DFT results

Zr-Co-Au compound ZrCo$_4$Au (F-43m, no. 216), Co$_\text{Au}$[0], 24-atom supercell, referenced to the pure elements / PET-OMat-S (machine-learned potential) / formation energy 0.7 eV
Ag-Cu compound Ag$_5$Cu$_3$ (R3m, no. 160) / PBEsol / bulk modulus 131 GPa
gallium tin bismuth arsenide (Ga$_2$Sn$_4$BiAs) (I-4, no. 82) / r2SCAN+SOC / volume 31 Å³/atom
BaInP (P4/nmm) / r²SCAN / lattice constant a 4.595 Å / lattice constant c 9.491 Å
InGeS3, Cd substituting for In in a sheet, 1 in 8 / PBEsol / substitution energy 1.3 eV
europium cadmium antimonide (EuCd$_2$Sb$_2$) (P-3m1, no. 164), Cd$_\text{Eu}$[0], 30-site supercell / PBEsol / mean outward shift of the defect site's first shell of neighbours -0.129 Å / largest shift of a host atom 0.129 Å
Ti-Pt compound Ti$_5$Pt$_3$ (Cmmm, no. 65) / r²SCAN / density of states within about 0.4 eV of the Fermi level 1.155 states/eV per atom
Pt-Ni-Cu compound Pt$_2$NiCu$_9$ (P-3m1, no. 164), Ga$_\text{Pt}$, substitution level 1/6 / r²SCAN / substitution energy -0.2 eV
NiPdPt2Bi4 (P2/m) / PBEsol / density of states within about 0.4 eV of the Fermi level 0.519 states/eV per atom / energy of mixing from NiPtBi2 and PdPtBi2 in the P-3m1 structure 9.314 meV/atom
Zn3GaO4 (I-42m), neutral Ga-on-Zn antisite (site 2 of 2), 32-atom cell / r²SCAN / density of states within about 0.4 eV of the Fermi level 0.117 states/eV per atom
Ti$_2$Ta$_2$Pt$_4$Al$_5$Cu$_3$ (Fmm2, no. 42) / r²SCAN (remark: doubtful: the cell and its end members may not have kept one structure) / energy of mixing from TiTaPt2Al4 and TiTaPt2Cu4 in the Pmm2 structure -16.85 meV/atom
SiSSe (Cmmm, no. 65) / LDA / calculated widest gap near the Fermi level 1.819 eV / calculated gap between filled and empty levels 1.819 eV
Sc-Cu-Ag compound ScCu$_2$Ag$_3$ (Imm2, no. 44) / r²SCAN / mean distance from Ag to its 6 nearest neighbours 2.731 Å
strontium iridium silicide (SrIr$_2$Si$_2$) (P4/nmm, no. 129) / MACE-MPA-0 (machine-learned potential) / shear modulus (Hill average) 44.95 GPa / Young's modulus (Hill average) 118.9 GPa / elastic constant C11 190.3 GPa / elastic constant C12 80.66 GPa / elastic constant C13 89.29 GPa / elastic constant C33 124.2 GPa
Mo$_2$S$_2$SeTe (Cm, no. 8), atomically thin sheet, 1L nanosheet / r²SCAN (remark: doubtful) / electron affinity 4.3 eV
AuAsTe (C2/m, no. 12) / r2SCAN+rVV10 / calculated band gap 0.0 eV
Ru2NiB2 (P4/mbm), Cu substituting for Ru, 1 in 16 / SCAN+rVV10 (remark: doubtful: it includes the strain energy of another functional's geometry) / substitution energy 0.7 eV
Sc-Zr compound ScZr$_8$ (I4/mmm, no. 139), (0 0 1) face, film 4.4 angstroms in thickness / MACE-MPA-0 (machine-learned potential) / surface energy 1.2 J/m2
Au3Cu (Pm-3m) / r2SCAN+rVV10 / density of states within about 0.4 eV of the Fermi level 0.281 states/eV per atom
sodium copper carbide (NaCuC$_2$) (P4/mmm, no. 123), (1 1 0) face, film 13.1 angstroms in thickness / r2SCAN+rVV10 / ionization potential 5.3 eV
Al$_3$P$_2$Sb (Imm2, no. 44), (0 1 0) face, film 12.1 angstroms in thickness / HSE06 / ionization potential 5.1 eV
Ti2Mn2Co2SnGe (P-4m2) / SOGGA / energy of mixing from TiMnCoGe and TiMnCoSn in the F-43m structure 17.92 meV/atom
ordered Sr$_{0.5}$Ca$_{0.5}$Bi$_3$ (P4/mmm, no. 123), Ba$_\text{Sr}$, substitution level 1/4 / HSE06 / substitution energy -0.2 eV
Ti-V-Fe compound Ti$_2$V$_3$Fe (R-3m, no. 166) / HSE06 / density of states within about 0.4 eV of the Fermi level 0.570 states/eV per atom